First-principles data

ωB97X-D3(BJ) run on gas-phase reaction Ru(cymene) + Si(OH)3(Si(OH)3) → Ru(Si(OH)3)2(cymene), second reactant: a molecular model of an oxygen vacancy, which is an Si-Si bond; surface modeled: silica; cymene: p-cymene (remark: the new group bends back onto the metal, which a surface may not allow) finished: Hirshfeld charge on the Ru in the product = 0.17 e